First-principles data

At the r2SCAN+U level, Tl2UBr4F2 [C2/m, no. 12] shows an electron effective mass me* at 15° to [10−1] of 33 mₑ and an electron effective mass along b of 44 mₑ.
At the r2SCAN+rVV10 level, NiS2F2 [P-1, no. 2] shows an elastic tensor component C24 of 13.7 GPa, an elastic tensor component C25 of -0.8 GPa, an elastic tensor component C26 of 1.9 GPa, an elastic tensor component C34 of 2.9 GPa, an elastic tensor component C35 of 0.7 GPa and an elastic tensor component C36 of -1.5 GPa.
At the r²SCAN level, Fe2ZnC [R3m, no. 160] (remark: metallic, and in good metals electrons carry most of the heat) shows a ratio of bulk to shear moduli (K/G) of 1.74, a longitudinal sound velocity vL of 6.35 km s⁻¹, a S-wave velocity VS of 3.62 km s⁻¹, a Debye sound velocity vD of 4.03 km s⁻¹, a ΘD of 548 K and a minimum lattice contribution to the thermal conductivity of 1.6 W/mK.
At the r2SCAN+rVV10 shifted to the HSE06 gap level, C5H4Cl2N2O [Pna2_1, no. 33] shows a long-wavelength limit of the optical refractive index n∞ of 1.75, a high-frequency relative permittivity of 3.08, an index of refraction at 589 nm of 1.79, a birefringence in the long-wavelength limit of 0.243, a birefringence Δn at 589 nm of 0.264 and an Abbe value of 29.
According to HSE, RbFeSi3O8 [P-1] has a calculated minimum direct band gap of 4.88 eV.
According to r²SCAN, Co3Ni [P2_1/m, no. 11] has an elastic tensor component C46 of 0.3 GPa.
According to r²SCAN, RbV3O6(SeO3)2 [P6_3, no. 173] has a mean Rb Bader volume of 27.6 Å3, a mean V Bader volume of 6.5 Å3, a mean Se Bader volume of 15.7 Å3 and a mean O Bader volume of 14.3 Å3.
At the r2SCAN+rVV10 shifted to the HSE06 gap level, Tl3TaSeS3 [R3m, no. 160] shows a RI at 589 nm (polarization ⊥ c) of 2.89 and a refractive index for 589 nm light polarised parallel to the c-axis of 2.95.